Calculated properties

r2SCAN+rVV10 run on interstitial H near the interface of amorphous Al2O3 on SnO(001), 4.9 Å into the amorphous Al2O3 from interface 2, bonded to 1 O at charge +1, bonded to 2 Al at charge -1 (remark: one site in one model; one charge is only metastable; the same calculation in HSE06 missed its lab check) finished: +1/0 CTL relative to the SnO VBM = 1.31 eV